Calculated properties

With r2SCAN+rVV10, we obtain for KLiAgCl3 (P2_1/m, monoclinic) an energy above hull (E_hull) of 29 meV per atom, an atomisation energy per atom of 3.27 eV atom⁻¹ and a theoretical density of 3.11 g/cm3.
With r2SCAN+rVV10, we obtain for CsLi2Cl2F (Cmcm, orthorhombic) an energy above hull (E_hull) of 71 meV per atom, an atomisation energy per atom of 3.74 eV atom⁻¹ and a theoretical density of 2.78 g/cm3.